First-principles data

Q: What does r2SCAN+SOC give for InRu$_5$Hf$_4$ (space group P4/mmm)?
A: The D(E) averaged from about 0.2 eV below to about 0.2 eV above E$_F$ is 0.209 states/eV per atom.

Q: What does MS1 give for Co$_5$Ti$_4$Mg (space group P4/mmm) (remark: doubtful)?
A: The D(E) averaged from about 0.2 eV below to about 0.2 eV above E$_F$ is 0.444 states/eV per atom and the largest atomic spin magnetic moment is 1.366 Bohr magnetons.

Q: What does PBEsol give for 211 MAX phase AlNb$_2$C (under +3.6% shear between [1-100] and [11-20])?
A: The D(E) averaged from about 0.2 eV below to about 0.2 eV above E$_F$ is 0.397 states/eV per atom, the total energy per atom referenced to zero strain is 6.542 meV atom⁻¹ and the stress in shear is 4.005 GPa.

Task: estimate the r²SCAN result for Sn$_2$Cd$_2$Sr (space group P2$_1$/m) (lattice parameters set to SrZn$_2$Sn$_2$ values).
Answer: D(E) averaged from about 0.2 eV below to about 0.2 eV above E$_F$ 0.156 states/eV per atom, modulus of rigidity (Hill average) 28.12 GPa, aggregate Young's modulus Y (VRH) 76.38 GPa, isotropic Poisson ratio (VRH) 0.358, v$_L$ (polycrystal) 4.116 km s⁻¹ and speed of sound (shear waves, polycrystal) 1.935 km s⁻¹

Q: What does LDA give for NiMn$_4$C$_2$As (space group P-6m2) (+1.6% (11-20) biaxial strain)?
A: The D(E) averaged from about 0.2 eV below to about 0.2 eV above E$_F$ is 0.855 states/eV per atom, the spin polarization ratio near the Fermi energy is -0.15 % and the largest atomic spin magnetic moment is 1.893 Bohr magnetons.

Q: What does r²SCAN give for FeCr$_3$ (space group Cmcm)?
A: The D(E) averaged from about 0.2 eV below to about 0.2 eV above E$_F$ is 0.880 states/eV per atom, the spin polarization ratio near the Fermi energy is 39.47 % and the largest atomic spin magnetic moment is 2.077 Bohr magnetons.

Q: What does AM05 give for PtTa (space group Pmma)?
A: The D(E) averaged from about 0.2 eV below to about 0.2 eV above E$_F$ is 0.799 states/eV per atom and the average Fermi velocity is 3.943 10⁵ m/s.

Q: What does GFN1-xTB (tight binding) give for NbPt2SSe5 (space group P3m1) (at 1 GPa)?
A: The D(E) averaged from about 0.2 eV below to about 0.2 eV above E$_F$ is 0.963 states/eV per atom.

Q: What does r²SCAN give for a sheet of NbMoTe4?
A: The D(E) averaged from about 0.2 eV below to about 0.2 eV above E$_F$ is 0.379 states/eV per atom.

Q: What does HSE06 give for Ti3W5 (space group Im-3m)?
A: The D(E) averaged from about 0.2 eV below to about 0.2 eV above E$_F$ is 1.047 states/eV per atom.

Q: What does rVV10 give for CdSn$_2$S$_3$ (space group I4/mmm)?
A: The D(E) averaged from about 0.2 eV below to about 0.2 eV above E$_F$ is 0.057 states/eV per atom, the elastic stiffness coefficient c$_{11}$ is 83.18 GPa, the elastic stiffness coefficient c$_{12}$ is 44.14 GPa, the elastic stiffness coefficient c$_{13}$ is 23.24 GPa, the elastic stiffness coefficient c$_{33}$ is 109.6 GPa and the elastic stiffness coefficient c$_{44}$ is -1.96 GPa.

Q: What does SCAN give for Ti$_4$Mg$_2$CN (space group P-3m1) (-3% uniaxial deformation along [0001])?
A: The D(E) averaged from about 0.2 eV below to about 0.2 eV above E$_F$ is 0.603 states/eV per atom.

Task: estimate the rev-vdW-DF2 result for BiTlS (space group C2/m).
Answer: D(E) averaged from about 0.2 eV below to about 0.2 eV above E$_F$ 0.434 states/eV per atom

Task: estimate the PBEsol+SOC result for Al$_3$Mn$_4$Hf$_2$ (space group P-3m1) (lattice parameters set to Ti$_2$Mn$_4$Al$_3$ values).
Answer: D(E) averaged from about 0.2 eV below to about 0.2 eV above E$_F$ 0.648 states/eV per atom, largest atomic spin magnetic moment 1.196 Bohr magnetons and largest absolute orbital contribution to an atom's magnetic moment 0.012 Bohr magnetons

Q: What does r²SCAN give for Mn$_2$Ti$_7$ (space group C2/m)?
A: The D(E) averaged from about 0.2 eV below to about 0.2 eV above E$_F$ is 0.906 states/eV per atom.

Task: estimate the r²SCAN result for VRe7 (space group P4/mmm).
Answer: D(E) averaged from about 0.2 eV below to about 0.2 eV above E$_F$ 0.815 states/eV per atom, modulus of rigidity (Hill average) 146.7 GPa, aggregate Young's modulus Y (VRH) 387.9 GPa, elastic stiffness coefficient c$_{11}$ 577.9 GPa, elastic stiffness coefficient c$_{12}$ 217.2 GPa and elastic stiffness coefficient c$_{13}$ 299.5 GPa